A Si atom (bonded to 3 C and N) of intact adsorbed SiMe3(NMe2) on clean CoSi2(111) with the surface stacking sequence Si/Co/Si (at a coverage of 0.91/nm²) was studied in r²SCAN on r²SCAN+rVV10 geometries, where its Bader atomic charge q(Si) in the electronic ground state equals 2.83 e. A surface Si atom (bonded to 4 Si, and to Hf of the adsorbate; 1.5 Å below the adsorbate-free surface's top heavy atom) beside the adsorbed product of the step HfCp(NMe2)3 → Hf(C5H5)(NMe2)2* + NMe2* on bare Si(100), with buckled dimers (p(2×2)) (coverage 0.85 per nm²) was studied in r²SCAN on r²SCAN+rVV10 geometries (remark: the product may have lower forms), where its Bader atomic charge q(Si) in the electronic ground state equals -0.20 e and its net Bader charge of the core-ionized silicon atom, core-hole charge included equals -1.46 e. A vanadium substitutional on Si in low quartz (SiO2) (charge +1, atom: Si with 4 O at 1.60 to 1.68 Å, 3.2 Å from the defect) was studied in DFT (r2SCAN), where its ground-state q_Bader(Si) equals 3.22 e and its Si Bader charge variation ΔQ with respect to the perfect lattice equals -0.01 e. Si on Ag's site at the intrinsic stacking fault on (111) in Ag in Fm-3m was studied in r²SCAN (VASP), where its Bader charge of Si at the site nearest the fault plane equals 0.0 e, its closest silicon–silver contact at the position nearest the plane of the fault equals 2.875 Å, its Si off-site displacement (site nearest the fault plane) equals 0.00 Å, its Bader charge of Si far from the fault equals 0.0 e, its minimum Si–Ag distance far from the fault plane equals 2.875 Å and its off-center displacement of Si far from the fault equals 0.00 Å. Within DFT (r2SCAN), the vacancy–N complex (Vac_Si–N_C) in 4H-SiC in P63mc (4H polytype, charge -3, on the Si site with 4 C at 1.88 to 1.89 Å and the C site with 4 Si at 1.88 to 1.90 Å, atom: Si with 1 N at 1.76 Å and 3 C at 1.88 to 1.90 Å, 1.8 Å from the defect) is found to have a ground-state q_Bader(Si) of 2.81 e and a Si Bader charge variation ΔQ with respect to the perfect lattice of 0.08 e. Within r²SCAN on r²SCAN+rVV10 geometries, a Si atom (bonded to 2 F, and to 2 Ni of the surface) of intact adsorbed SiF2 on NiAl(110) (clean surface) (at a coverage of 1.08/nm²) is found to have a Bader atomic charge q(Si) in the electronic ground state of 1.77 e, a net Bader charge of the core-ionized silicon atom, core-hole charge included of 1.17 e and a Bader electrons gained by the adsorbate upon core-hole creation (overestimates the charge transfer) of 1.45. Within DFT (r2SCAN), a Si interstitial defect in TiN in Fm-3m is found to have a Bader charge on Si of 2.98 e, a Si site moment, m(Si) of 0.0 μ_B, a relaxation volume ΔV_rel of 18.1 Å3 and a nearest Si–N separation of 1.72 Å. Within r²SCAN on r²SCAN+rVV10 geometries, a Si atom (in Br3Si; bonded to 3 Br, and to 3 Cu of the surface) of reacted SiBr4 (split into Br3Si (on Cu) and Br (on Cu)) on clean Cu(111) (at a coverage of 1.14/nm²) (remark: other products may be lower) is found to have a Bader atomic charge q(Si) in the electronic ground state of 1.54 e, a net Bader charge of the core-ionized silicon atom, core-hole charge included of 0.65 e and a Bader electrons gained by the adsorbate upon core-hole creation (overestimates the charge transfer) of 1.02.